First-principles data

crystal	system	theory	remark	⁶⁷Zn C_Q [MHz]	asymmetry ηQ of the quadrupole coupling tensor
amorphous InGaZnO4 (cooled at 3 K/ps)	Zn atom (neighbours O at 1.90, 1.93 and 1.96 Å; H at 1.73 Å; nearest metal In at 3.04 Å; 1.73 Å from the defect) at interstitial H (charge -1; as H on metal; nearest metals Zn at 1.7 Å, In at 1.8 Å, In at 2.8 Å, Ga at 3.3 Å and Zn at 3.5 Å)	HSE06 on r2SCAN geometries	such values missed their lab check; a learned potential made the glass; usually not the lowest form at this charge; the sign means little, as η is near 1	22.6	0.94